Computed values

CsLa2Th2Ni4 intermetallic (Immm), (010) surface, spin-unpolarized by r2SCAN+rVV10 -> work function 1.89 eV
MoSi2-type PdZr2, (110) surface by r2SCAN+rVV10 -> work function 3.86 eV
LaIr2Si2 (I4/mmm), (103) surface by r2SCAN meta-GGA -> work function 3.82 eV
ThCr2Si2-type BaPd2As2 (I4/mmm), (101) surface by r2SCAN meta-GGA -> work function 4.40 eV
half-Heusler GaLiSi, (110) surface by r2SCAN+rVV10 -> work function 3.63 eV
calcium nickel silicide (CaNi2Si2) (I4/mmm), (101) surface, spin-unpolarized by r2SCAN meta-GGA -> work function 2.72 eV
Pt2In3 intermetallic (P-3m1), (0001) surface by r2SCAN+rVV10 -> work function 4.19 eV
ScGa2 (Imma), (112) surface by GGA-PBE -> work function 4.00 eV